Simulation summary

We ran transition-state theory on optB88-vdW//r2SCAN+rVV10 on the reaction Mo(PhEt)2 → C16H19Mo* + H* (by C-H scission, on the surface's metal atoms; Mo(PhEt)2 = bis(ethylbenzene)molybdenum) at a full inhibitor layer of acetylacetone (enol) (bound by Hacac → C5H7O2* + ½ H2; 3.4 per nm²), less one molecule per cell, on TiN(100) (clean surface) (1.78 nm² slab cell, gas phase at 10 Pa) (remark: not checked against measurements; a product has no bond to the surface, and might desorb; its electronic state is in doubt; with estimated vibrations) and found that its log10 of the reverse rate constant in s⁻¹ (250 °C) is 7.3. We ran DFT (r2SCAN) on an added Li atom in a-Si2N2O (defect charge +1, E_F at mid-gap, mean over cells (lowest-energy site in each)) (remark: not checked against measurements; a learned potential made the glass; the guest binds to a flaw of the glass in some cells) and found that its solution energy (against bulk Li) is -1.48 eV and its solution energy (against a free Li atom) is -3.06 eV. We ran DFT (r2SCAN) on Hf substituting for C in 4H-SiC (P6_3mc) (4H, C(h) site, q = +2, Hf off-site in an interstitial-vacancy-like geometry) and found that its distance from Hf to C (the 2 nearest C among the neighbors of Hf and of its starting site) is 2.19 Å, its stretching force constant between Hf and C (the 2 nearest C among the neighbors of Hf and of its starting site) is 10.3 eV/Å², its distance from Hf to Si (the nearest Si among the neighbors of Hf and of its starting site) is 2.30 Å, its stretching force constant between Hf and Si (the nearest Si among the neighbors of Hf and of its starting site) is 19.3 eV/Å², its distance from Hf to Si (the 2nd to 3rd nearest Si among the neighbors of Hf and of its starting site) is 2.40 Å and its stretching force constant between Hf and Si (the 2nd to 3rd nearest Si among the neighbors of Hf and of its starting site) is 15.0 eV/Å². We ran DFT (PBEsol) on (110) cleavage with Sb replacing Fe atoms at the fracture plane in cubic Fe (Im-3m) (4.55 Sb atoms/nm² (1 per 4 primitive surface cells), charge-neutral supercell, cleaved between atomic layers 1.97 Å apart) and found that its rigid separation energy (at a rigid opening of 0.25 Å) is 0.387 J/m², its rigid separation energy (at a rigid opening of 0.45 Å) is 0.984 J/m², its rigid separation energy (at a rigid opening of 0.51 Å) is 1.178 J/m², its rigid separation energy (at a rigid opening of 0.65 Å) is 1.629 J/m², its rigid separation energy (at a rigid opening of 0.9 Å) is 2.361 J/m² and its rigid separation energy (at a rigid opening of 1.4 Å) is 3.409 J/m². When an O atom (bonded to 1 In, 1 Ga and 1 Zn; 3.41 Å from the defect) at an O vacancy (charge 0; the missing O was bonded to 1 In and 2 Zn; nearest metals In at 1.8 Å, Zn at 1.8 Å, Zn at 2.2 Å, Zn at 2.8 Å and In at 3.4 Å) in amorphous InGaZnO_x (In/Ga/Zn molar ratio 1/1/2) is calculated with DFT (r2SCAN) (remark: such values missed their lab check; a learned potential made the glass), the quadrupole coupling C_Q of ¹⁷O is 3.61 MHz and the field-gradient asymmetry η is 0.81. When the reaction BH* → B* + H* (decomposition of an adsorbed fragment; the group's H moves to a surface Ge atom that is bonded to its site) bridging neighbouring atoms of two dimers in one row (Ge and Ge) on otherwise adsorbate-free Ge(001)-(2×1) (surface supercell of 2.56 nm²) is calculated with r2SCAN+rVV10 (remark: other bonds change too; the surface rearranged as it relaxed), the zero-point correction to the activation barrier is -0.11 eV and the zero-point correction to the reaction energy is -0.05 eV. We ran HISS on a Si dangling bond (backed by two Si and one O) with added F near the interface of HfO2/SiO2 on Si(001) (0.5 Å into the silicon from its lower (001) interface with SiO2 (interface 4)) (remark: one site in one model; the site was built around H, so may be tight; a lower structure may be missing; not checked against measurements) and found that its passivation reaction energy (negative if exothermic) exchanging atoms with F2 molecules (Fermi level at mid-gap of Si) is -5.70 eV and its passivation reaction energy (negative if exothermic) from HF, releasing 1/2 H2 (Fermi level at mid-gap of Si) is -2.66 eV. When Be substituting for Si in α-quartz SiO2 (most stable geometry for each charge state) is calculated with hybrid DFT (HSE06) (remark: the spin is unsure; depends on the cell's size; not checked against measurements), the lowest principal value of the elastic dipole (positive if it expands the crystal) (charge 0) is -8.9 eV, the middle principal value of the elastic dipole (positive if it expands the crystal) (charge 0) is 4.0 eV and the highest principal value of the elastic dipole (positive if it expands the crystal) (charge 0) is 9.2 eV. We ran DFT (r2SCAN) on the complex formed by a H interstitial and P substituting for Si in hafnon (HfSiO4) (charge 0, Cs symmetry, local vibrational mode: the 5th highest of 6, in a phonon gap) (remark: its lab check passed, but had no case like this) and found that its harmonic wavenumber is 833 cm-1 and its harmonic wavenumber (D in place of the defect's H) is 781 cm-1. When a Mo atom (in ClMoO2; bonded to 2 O and Cl, and to Ir of the surface) of the adsorbed product of the step MoO2Cl2 → MoO2Cl* + Cl* on bare Ir(111) (coverage 0.98 per nm²) is calculated with RPBE ΔSCF on r2SCAN+rVV10 geometries (remark: its lab check passed, but had no case like this; its calibration, in a metal, may not carry over; the product may have lower forms; less sure for a transition metal in a compound), the core-level Mo 3d5/2 binding energy (from the Fermi level, calibrated to one measured line) is 229.48 eV. We ran r2SCAN + T-matrix and Boltzmann transport on a W substitutional in diamond cubic Si (Fd-3m) (charge state 0, 2 unpaired spins, defect concentration 1e20 cm⁻³) (remark: this method missed its lab check; leaves out scattering by the defect's spin or reorientation) and found that its mean phonon-defect scattering rate from the mass change alone (1 THz) is 1.1 ns⁻¹, its mean phonon-defect scattering rate from the mass change alone (1.5 THz) is 9.5 ns⁻¹, its mean phonon-defect scattering rate from the mass change alone (2 THz) is 96 ns⁻¹, its mean phonon-defect scattering rate from the mass change alone (3 THz) is 180 ns⁻¹, its mean phonon-defect scattering rate from the mass change alone (4 THz) is 78 ns⁻¹ and its mean phonon-defect scattering rate from the mass change alone (6 THz) is 73 ns⁻¹. When tetragonal (P42/nmc) ZrO2 with Nb on 6.25% of the cation sites and N on 3.12% of the anion sites (stress-free, one quasi-random Zr30Nb2O62N2 cell) is calculated with DFT-LDA (remark: not checked against measurements), the shortest edge of the pseudocubic cell is 5.027 Å, the middle edge of the pseudocubic cell is 5.031 Å and the longest edge of the pseudocubic cell is 5.111 Å. When the reaction Co(acac)2(g) + Al(C2H5)3(g) → CoAl(s) + 6 C2H4(g) + 4 CO(g) + 5/2 H2(g) (acac: acetylacetonate) is calculated with ωB97M-V with measured sublimation enthalpies and rev-vdW-DF2's formation energy of the solid (remark: this method missed its lab check), the reaction enthalpy at 298 K is 6.39 eV. When a Cl atom (in Cl2Si; bonded to Si, and to Co of the surface) of reacted Si2Cl6 (split into Cl3Si2 (on Co) and 3 × Cl (on Co)) on clean (0001) surface of cobalt (adsorption density 1.19 nm⁻²) is calculated with RPBE ΔSCF on r2SCAN+rVV10 geometries (remark: not checked against measurements; other products may be lower), the core-level Cl 2p3/2 binding-energy shift (relative to Cl bonded to Si in gaseous Si2Cl6, after adding the adsorbate-free surface's work function) is -2.63 eV. When a Si dangling bond (backed by two C and one N) near the interface of nitrided SiO2 on 4H-SiC(11-20) (0.6 Å into the 4H-SiC from interface 2, total charge 0, reaction: Si• + NH3 → Si-NH2 + H) is calculated with HSE06 + transition-state theory with a kT/h prefactor (remark: one path at one site in one model; the bonds that change differ from those named; an end point may not be fully relaxed; not checked against measurements), the log10 of the zero-point-corrected forward rate per second (at 125 °C) is -7.0, the log10 of the zero-point-corrected forward rate per second (at 400 °C) is 1.3, the log10 of the zero-point-corrected reverse rate per second (at 125 °C) is 4.9 and the log10 of the zero-point-corrected reverse rate per second (at 400 °C) is 8.4. When interstitial Ar in hexagonal La2O3 (P-3m1) is calculated with DD-RSH-CAM (remark: the guest may have taken a host atom's site), the distance from the Ar atom to its nearest neighbour, O (charge +2) is 2.55 Å. When the reaction Ru(dmbd)(CO)3 → Ru(dmbd)(CO)2* + CO (Ru(dmbd)(CO)3 = tricarbonyl(2,3-dimethylbutadiene)ruthenium) at a full inhibitor layer of acetic acid (bound by AcOH + NH2* → C2H3O2* + NH3; 4.3 per nm²) on a-Si3N4 slab terminated by NH2 (4.3 nm⁻²) and NH (4.3 nm⁻²) (supercell area of 1.16 nm²) is calculated with rev-vdW-DF2//r2SCAN+rVV10 (remark: not checked against measurements; its edge-sharing tetrahedra may be unusually reactive; one patch of a glass that a learned potential made; the slab has a lower form), the reaction energy (from the separated reactants to the separated products) is 2.12 eV. We ran ωB97M-V//ωB97X-D3(BJ) on the gas-phase ion-pair formation e⁻ + SiMeI3 → SiMeI2⁺ + I⁻ + e⁻ (remark: not checked against measurements) and found that its thermochemical threshold energy at 0 K is 7.02 eV. When an O atom (bonded to 1 In, 1 Ga and 1 Zn at 1.86 to 2.13 Å) in amorphous InGaZnO4 of low density (5.24 g/cm³) (defect-free, quenched sample 8) is calculated with DFT (r2SCAN) (remark: such values missed their lab check; a learned potential made the glass), the quadrupole coupling C_Q of ¹⁷O is 3.12 MHz and the field-gradient asymmetry η is 0.54. When the complex formed by a vacancy on the O sublattice and Cu substituting for Zn in zincite (ZnO) (charge +2, spin 1/2, about Cs symmetry, nucleus: Zn with 4 O at 1.94 to 2.02 Å, 2.89 Å from the atom with the most spin, mean of 2 alike) is calculated with PBEsol on HSE06 geometries (remark: the isotropic part lacks core polarization), the isotropic ⁶⁷Zn hyperfine coupling a is -2.23 MHz and the axial ⁶⁷Zn hyperfine coupling b (A∥ = a + 2b) is -0.39 MHz. When Hf2Pd2In (P4/mbm) is calculated with DFT (r2SCAN), the lattice constant a is 7.497 Å and the lattice constant c is 3.369 Å. We ran rev-vdW-DF2 on the reaction Al(Me-amd)* → Al* + Me-amd* on Ru(10-15) (Me-amd: N,N'-dimethylacetamidinate) (remark: this method puts whole depositions too far uphill) and found that its reaction energy (each species adsorbed separately) is -0.25 eV. When the unimolecular decomposition of CHF2CF2(g) to C2HF3(g) and F(g) (parent molecule: 1,1,2,2-tetrafluoroethyl radical) is calculated with ωB97M-V//ωB97X-D3(BJ) (remark: not checked against measurements), the bond dissociation energy at 0 K is 2.53 eV. When a Zn atom (with a share of the trapped electrons; neighbours O at 1.96, 2.01 and 2.07 Å; nearest metal In at 2.59 Å; 3.77 Å from the defect) at an O vacancy holding one H (charge -1; as H on metal; the missing O was bonded to 2 In and 2 Zn; nearest metals Zn at 1.9 Å, In at 1.9 Å, Zn at 2.3 Å, In at 2.6 Å and Zn at 3.7 Å) in amorphous In-Ga-Zn oxide (In:Ga:Zn = 2:1:3) is calculated with DFT (r2SCAN) (remark: such values missed their lab check; a learned potential made the glass; it may ionize in a larger cell; metals trap two of the electrons, and in HSE06 such forms are almost never as stable as charge +1), the quadrupole coupling C_Q of ⁶⁷Zn is 14.5 MHz and the field-gradient asymmetry η is 0.45. When gaseous TaOCl (name: chlorooxotantalum) is calculated with ωB97M-V//ωB97X-D3(BJ) (remark: not checked against measurements; a ground state's spin is unsure; spin-contaminated; lacks the spin-orbit correction), the vertical ionization energy is 8.07 eV, the adiabatic ionization energy is 7.93 eV, the vertical electron affinity is 1.59 eV and the adiabatic electron affinity is 1.77 eV. When the protolytic elimination of HBr from SiBr4 + HCOOH to form SiBr3OCHO in the gas phase is calculated with ωB97M-V//ωB97X-D3(BJ), the reaction enthalpy at 298 K is -3.6 kJ/mol, the Gibbs energy of reaction at 100 °C and 1 bar is -1.7 kJ/mol, the Gibbs energy of reaction at 200 °C and 1 bar is -1.1 kJ/mol, the Gibbs energy of reaction at 300 °C and 1 bar is -0.7 kJ/mol and the Gibbs energy of reaction at 400 °C and 1 bar is -0.4 kJ/mol. We ran B3LYP-D4/C-PCM on the SiGe model cluster Si(GeH3)(OH)2-GeH3 at the second transition state of its silicon–germanium bond scission by H3PO4 in aqueous medium (3 further explicit waters, etchant at 1 mol/L, associative path; at this point: Si-Ge breaks) and found that its Si-Ge distance (bond to the leaving group) is 3.226 Å and its magnitude of the imaginary frequency is 53 cm-1. We ran harmonic transition-state theory on RPBE//rev-vdW-DF2 on the surface reaction cyclo[C(CHCH3)CHCHCHCH](ads) → cyclo[C(CHCH2)CHCHCHCH](ads) + H(ads) on Ni(111) and found that its log10 of the forward rate constant in s⁻¹ (200 °C) is 6.2, its log10 of the forward rate constant in s⁻¹ (300 °C) is 7.4, its log10 of the forward rate constant in s⁻¹ (400 °C) is 8.2, its log10 of the backward rate constant in s⁻¹ (300 °C, per site at unit coverages) is 7.5 and its log10 of the reaction probability per collision from the gas (300 °C) is -3.9. We ran DFT (r2SCAN) on the complex formed by N substituting for O and Ba substituting for Hf in monoclinic HfO2 (P2_1/c) (charge -1, at a 3-fold site of O, C1 symmetry, atom: the defect's N, with 1 O, 3 Hf and 1 Ba as neighbours) and found that its on-site force constant (stiffest axis, with all other atoms held) is 33.5 eV/Å², its on-site force constant (middle axis, with all other atoms held) is 18.5 eV/Å² and its on-site force constant (softest axis, with all other atoms held) is 5.96 eV/Å². We ran r2SCAN-D4//ωB97X-D3(BJ) on the reaction GeH2F2(g) + e⁻ → GeHF2(g) + H⁻(g) (remark: not checked against measurements) and found that its thermochemical threshold energy at 0 K is 2.71 eV. When the exchange reaction H2O2 + [VO2(OH)2]⁻ ⇌ H2O + [VO(O2)(OH)2]⁻ in aq. solution (ligand, in any protonation state: peroxide) is calculated with ωB97M-V/SMD//B3LYP-D4 with no outer waters (remark: not checked against measurements, and ωB97M-V/SMD's mean absolute error on binding constants is 8.1 log units), the log10 of the equilibrium constant at 25 °C is 4.3 and the standard Gibbs energy of reaction at 25 °C is -24.8 kJ/mol. We ran r2SCAN + T-matrix and Boltzmann transport on a Fe interstitial in bixbyite In2O3 (defect density 1e20 cm-3, +2 charge state, 4 unpaired spins, 300 K, BTE-RTA, electron-phonon scattering not included) (remark: this method missed its lab check on dopants that give free carriers; the defect's scattering is probably a little low; leaves out scattering by the defect's spin or reorientation; may not be converged in the phonon mesh; rough, as an atom is too loosely held to be harmonic) and found that its phonon frequency (below which 50% of the heat is carried) is 1.2 THz and its phonon mean free path (below which 50% of the heat is carried) is 96 nm.